1. Sc3ZrPd12 (P4/mmm), neutral Pd vacancy (site 4 of 5), 32-atom cell, from the pure elements: r2SCAN+SOC (remark: doubtful: it includes the strain energy of another functional's geometry) E_form 1.73 eV